[hybrid DFT (HSE06)] Ca2O10RbTa3 (space group P4/mmm, no. 123): theoretical minimum direct energy gap = 4.05 eV
[hybrid DFT (HSE06)] KNiTe (space group P4/nmm, no. 129): theoretical minimum direct energy gap = 0.91 eV